DFT results

Calculations on Mo$_2$Si (312) in I4/mcm with r2SCAN yield a work function of 4.5 eV.
Calculations on SrNiAl$_4$ (010) in Cmcm (no spin) with r2SCAN yield a work function of 4.0 eV.
Calculations on RbNi$_4$As$_3$ (001) in P4/mmm (no spin) with r2SCAN+rVV10 yield a work function of 1.3 eV.
Calculations on InSbTe$_2$ (10$\bar{1}$4) in R$\bar{3}$m with r2SCAN+rVV10 yield a work function of 4.0 eV.
With PBEsol, we obtain for Au$_3$In (001) in Pmmn a work function of 4.9 eV.
Calculations on the (21-31) surface of Sc2Fe3Al in R-3m with r2SCAN yield a work function of 3.5 eV.
Calculations on TiS (10$\bar{1}$0) in P6$_3$/mmc with PBEsol yield a work function of 4.0 eV.
With r2SCAN+rVV10, we obtain for Sn$_2$Te$_3$ (110) in P4/nmm a work function of 4.6 eV.
With r2SCAN+rVV10, we obtain for Sm$_2$PbTe (100) in I4$_1$/amd a work function of 3.8 eV.
With r2SCAN, we obtain for Y$_2$Ni (210) in Pnma (no spin) a work function of 3.3 eV.
Calculations on Ti$_5$Te$_4$ (110) in I4/m with PBEsol yield a work function of 3.8 eV.
Calculations on ThAl$_3$ (30$\bar{3}$1) in P6$_3$/mmc with r2SCAN yield a work function of 3.7 eV.